First-principles data

Crystal & Case & Functional & Remark & Result \\
\hline
LaF3(0001) surface & reaction La(py)* + pyridine(g) → La(py)2* (py = pyridine) at a top La atom (originally bonded to 9 F), 1.33 nm² supercell & RPBE//r2SCAN+rVV10 & not checked against measurements; a state may be metastable & reaction energy of the ligand's uptake 1.06 eV \\
an isolated pair of neutral Co and Rh atoms & lowest electronic state found, spin-unrestricted & scalar-relativistic r2SCAN & - & expectation value of S² (1.3 Å apart) 2.16; expectation value of S² (1.4 Å apart) 2.06; expectation value of S² (1.5 Å apart) 2.02; expectation value of S² (1.6 Å apart) 6.02; expectation value of S² (1.8 Å apart) 6.03; expectation value of S² (2 Å apart) 6.05 \\